Calculations on a Si dangling bond with three C back-bonds where N replaces the Si, near a SiO2/4H-SiC(11-20) interface (0.8 Å from interface 2, 4H-SiC side) with TASK (remark: one site in one model; one charge is only metastable; the same calculation in HSE06 missed its lab check) yield a trap energy E_T − E_V for the +2/+1 transition, with E_V of 4H-SiC of -0.13 eV.